DFT results

Q: What does RPBE//r2SCAN+rVV10 give for the reaction Ta(NMe2)5 → Ta(NMe2)4* + NMe2* (Ta(NMe2)5 = pentakis(dimethylamido)tantalum) on bare TaN(100) (cubic, distorted) (1.54 nm² periodic slab model) (remark: r2SCAN+rVV10 missed its lab check on barriers; a higher saddle may lie on the way; a structure isn't fully relaxed; its electronic state is in doubt; the ideal slab's distortion is peculiar to this cell; the saddle covers only part of the step; the saddle may be that of another motion)?
A: The ΔE‡ relative to the separated reactants is 1.42 eV and the largest barrier from a minimum on the path itself is 1.53 eV.

Q: What does optB88-vdW//r2SCAN+rVV10 give for the reaction Ir(MeCp)(chd) → Ir(MeCp)* + chd* (Ir(MeCp)(chd) = (1,3-cyclohexadiene)(methylcyclopentadienyl)iridium) on bare (0001) face of ruthenium (1.01 nm² periodic slab model) (remark: r2SCAN+rVV10 missed its lab check on barriers; crowded by its periodic images; the saddle covers only part of the step)?
A: The ΔE‡ relative to the separated reactants is -1.92 eV.

Task: estimate the r2SCAN+rVV10 result for the reaction [C4H9S]* + Ru(dmpd)2 → dmpd* + [C4H9S]Ru(dmpd) (Ru(dmpd)2 = bis(2,4-dimethylpentadienyl)ruthenium) at a full inhibitor layer of butanethiol (bound by BuSH → C4H9S* + ½ H2; 6.1 per nm²) on bare (111) face of copper (1.48 nm² periodic slab model) (remark: not checked against measurements; a surface atom is drawn up, over an unknown barrier; an inhibitor lifts off the surface, over an unknown barrier; from a constrained structure, not a true saddle; includes a rearrangement of the surface).
Answer: ΔE‡ relative to the separated reactants 3.98 eV and barrier height measured from the adsorbed state 4.39 eV

Q: What does rev-vdW-DF2//r2SCAN+rVV10 give for the reaction Rh(acac)3 → Rh(acac)2* + acac* (Rh(acac)3 = tris(acetylacetonato)rhodium) on bare (100) face of TiN (1.78 nm² periodic slab model) (remark: r2SCAN+rVV10 missed its lab check on barriers; a higher saddle may lie on the way)?
A: The ΔE‡ relative to the separated reactants is -3.07 eV.

Task: estimate the HSE06-D3(BJ)//r2SCAN+rVV10 result for the reaction O-H* + SiH2I2 → O-SiHI2* + H2 at a full inhibitor layer of (dimethylamino)trimethylsilane (bound by SiMe3(NMe2) + H* → SiC3H9* + C2H7N; 2.8 per nm²), less one molecule per cell, on a-SiO2 with a surface OH coverage of 4.1 per nm² (1.45 nm² periodic slab model) (remark: not checked against measurements; a higher saddle may lie on the way; an unconfirmed saddle; one patch of a glass that a learned potential made; the slab has a lower form).
Answer: ΔE‡ relative to the separated reactants 1.22 eV, barrier height measured from the adsorbed state 1.92 eV and shift of the transition-state energy by the inhibitor, inhibited less uninhibited surface, each at its best site 0.70 eV

Task: estimate the r2SCAN+rVV10 result for the reaction MoO2Cl2 → MoO2Cl* + Cl* at a full inhibitor layer of (dimethylamino)dimethyl(octyl)silane (bound by SiMe2(nOct)(NMe2) → SiC12H28N* + ½ H2; 2.6 per nm²) on bare (110) face of molybdenum (1.54 nm² periodic slab model) (remark: not checked against measurements; the inhibitors move aside, over an unknown barrier; the top may be a constrained point on the way into the layer).
Answer: ΔE‡ relative to the separated reactants 0.22 eV

Q: What does ωB97M-V//r2SCAN+rVV10 give for the reaction MoOF3* + H2 → MoHOF2* + HF on amorphous MoO3 slab with 4.1 OH per nm², standing in for the native oxide on Mo, on which O-H* + MoOF4 → O-MoOF3* + HF has taken place (1.46 nm² periodic slab model) (remark: not checked against measurements; from a constrained structure, not a true saddle; one patch of a glass that a learned potential made; the precursor's own reaction is doubtful)?
A: The ΔE‡ relative to the separated reactants is 1.46 eV.

Q: What does r2SCAN+rVV10 give for the reaction Mo(MeCp)(CO)(NO)* + H2 → MoH(CO)(NO)* + MeCpH on AlN(0001), with NH2 on three in four of the top Al atoms and NH3 on the rest, carrying the product of Mo(MeCp)(CO)2(NO) → Mo(MeCp)(CO)(NO)* + CO (1.00 nm² cell) (remark: not checked against measurements; the polar slab has an unscreened field; the reference surface relaxed to a lower form)?
A: The ΔE‡ relative to the separated reactants is 1.27 eV and the ΔEr for non-interacting reactants going to non-interacting products is 1.75 eV.

Task: estimate the HSE06-D3(BJ)//r2SCAN+rVV10 result for the reaction MoF6 → MoF5* + F* on GaN(0001) with 75% of the surface Ga atoms bearing OH and 25% bearing H2O (1.05 nm² periodic slab model) (remark: r2SCAN+rVV10 missed its lab check on barriers; other bonds change too; the polar slab has an unscreened field; the saddle may be that of another motion; the slab has a lower form).
Answer: ΔE‡ relative to the separated reactants -0.34 eV

Q: What does r2SCAN+rVV10 give for the reaction HfCl4 → HfCl3* + Cl* at a full inhibitor layer of FC6H4NH2 (bound by FC6H4NH2 + OH* → C6H5NF* + H2O; 3.3 per nm²), less one molecule per cell, on a-HfO2 with a surface OH coverage of 6.7 per nm² (1.19 nm² periodic slab model) (remark: not checked against measurements; one patch of a glass that a learned potential made)?
A: The ΔE‡ relative to the separated reactants is -1.54 eV, the barrier height measured from the adsorbed state is 1.23 eV, the shift of the transition-state energy by the inhibitor, inhibited less uninhibited surface, each at its best site is 0.73 eV and the energy change of reaction from isolated reactants to adsorbed products is -1.89 eV.

Task: estimate the HSE06-D3(BJ)//r2SCAN+rVV10 result for the reaction [C8H18O3P]* + Mo(CO)6 → [C8H18O3P]Mo(CO)5* + CO at a full inhibitor layer of octylphosphonic acid (bound by OctPO3H2 → OctPO3H2*; 4.5 per nm²), less one molecule per cell, on amorphous Al2O3 with 7.2 OH per nm² (1.11 nm² cell) (remark: not checked against measurements; one patch of a glass that a learned potential made; the reference layer relaxed to a lower form; the slab has a lower form).
Answer: ΔE‡ relative to the separated reactants 1.24 eV, barrier height measured from the adsorbed state 1.86 eV, energy change of reaction from isolated reactants to adsorbed products 1.13 eV and ΔEr for non-interacting reactants going to non-interacting products 0.38 eV

Task: estimate the optB88-vdW//r2SCAN+rVV10 result for the reaction Mo(C6H6)2 → Mo(C6H6)* + C6H6 on a-TiO2 with a surface OH coverage of 4.1 per nm² (1.46 nm² periodic slab model) (remark: r2SCAN+rVV10 missed its lab check on barriers; a lower path may exist; a spin crossing wasn't calculated; a structure isn't fully relaxed; one patch of a glass that a learned potential made; the saddle covers only part of the step; the saddle may be that of another motion).
Answer: ΔE‡ relative to the separated reactants -0.36 eV

Q: What does r2SCAN+rVV10 give for the reaction MoO2Cl2 → MoOCl2* + O* at a full inhibitor layer of aniline (bound by aniline → C6H6N* + ½ H2; 3.5 per nm²) on 0.50 ML O/W(110) in the (2×1) phase (3-fold hollow sites) (1.70 nm² periodic slab model) (remark: not checked against measurements; the top may be a constrained point on the way into the layer)?
A: The ΔE‡ relative to the separated reactants is 0.17 eV and the shift of the transition-state energy by the inhibitor, inhibited less uninhibited surface, each at its best site is 2.40 eV.

Q: What does optB88-vdW//r2SCAN+rVV10 give for the reaction Ru(tmm)(CO)3 → Ru(tmm)(CO)2* + CO* (Ru(tmm)(CO)3 = tricarbonyl(trimethylenemethane)ruthenium) at a full inhibitor layer of butylphosphonic acid (bound by BuPO3H2 → PC4H10O3* + ½ H2; 4.8 per nm²), less one molecule per cell, on bare (111) face of platinum (1.67 nm² periodic slab model) (remark: not checked against measurements; the reference layer relaxed to a lower form; the top may be a constrained point on the way into the layer)?
A: The ΔE‡ relative to the separated reactants is 1.38 eV and the shift of the transition-state energy by the inhibitor, inhibited less uninhibited surface, each at its best site is 4.41 eV.

Task: estimate the r2SCAN+rVV10 result for the reaction O-H* + Ru(tmm)(CO)3 → O-Ru(CO)3(tmm·H)* (Ru(tmm)(CO)3 = tricarbonyl(trimethylenemethane)ruthenium) at a full inhibitor layer of pyridine (bound by pyridine → pyridine*; 1.9 per nm²) on disordered RuO2 layer on Ru(0001), with 3.8 OH per nm² (a model of ruthenium's native oxide) (1.57 nm² cell) (remark: not checked against measurements; one patch of a glass that a learned potential made; the reference layer relaxed to a lower form).
Answer: ΔE‡ relative to the separated reactants 0.43 eV, barrier height measured from the adsorbed state 1.51 eV, shift of the transition-state energy by the inhibitor, inhibited less uninhibited surface, each at its best site 0.52 eV and energy change of reaction from isolated reactants to adsorbed products -0.81 eV

Task: estimate the rev-vdW-DF2//r2SCAN+rVV10 result for the reaction N-H* + Hf(MeCp)2Me(OMe) → N-Hf(MeCp)2Me* + MeOH (Hf(MeCp)2Me(OMe) = methoxo(methyl)bis(methylcyclopentadienyl)hafnium) on silicon (100)-(2×1) surface in which every dimer carries one NH2 group and one hydrogen atom (NH2 always on the same side of the row) (1.18 nm² periodic slab model) (remark: r2SCAN+rVV10 missed its lab check on barriers; a lower path may exist).
Answer: ΔE‡ relative to the separated reactants 0.37 eV

Q: What does ωB97M-V//r2SCAN+rVV10 give for the reaction [C9H21NO3Si]H* + Hf(NMe2)4 → [C9H21NO3Si]Hf(NMe2)3* + HNMe2 (Hf(NMe2)4 = tetrakis(dimethylamido)hafnium) at a full inhibitor layer of (3-aminopropyl)triethoxysilane (bound by APTES → SiC9H22NO3* + H*; 1.7 per nm²), less one molecule per cell, on amorphous Si3N4 surface with 4.3 NH2 nm⁻² and 4.3 NH nm⁻² (1.16 nm² periodic slab model) (remark: not checked against measurements; its edge-sharing tetrahedra may be unusually reactive; one patch of a glass that a learned potential made; the slab has a lower form)?
A: The ΔE‡ relative to the separated reactants is 0.48 eV, the barrier height measured from the adsorbed state is 1.80 eV, the energy change of reaction from isolated reactants to adsorbed products is -0.31 eV and the ΔEr for non-interacting reactants going to non-interacting products is -0.44 eV.

Q: What does rev-vdW-DF2//r2SCAN+rVV10 give for the reaction Ru(tmm)(CO)3 → Ru(tmm)(CO)2* + CO (Ru(tmm)(CO)3 = tricarbonyl(trimethylenemethane)ruthenium) at a full inhibitor layer of aniline (bound by aniline + OH* → C6H6N* + H2O; 3.6 per nm²) on Co native oxide surface model: wurtzite CoO(0001), 5.7 OH/nm², all bridging (1.40 nm² periodic slab model) (remark: not checked against measurements; from a constrained structure, not a true saddle; this method nearly closes the oxide's gap)?
A: The ΔE‡ relative to the separated reactants is 1.91 eV, the barrier height measured from the adsorbed state is 2.47 eV and the shift of the transition-state energy by the inhibitor, inhibited less uninhibited surface, each at its best site is 1.00 eV.